| formula | space group | system | functional | remark | electron affinity [eV] |
|---|---|---|---|---|---|
| rhombohedral In2TeSe | R3m | 2D form, 3-layer slab | r²SCAN+rVV10 | doubtful | 4.7 |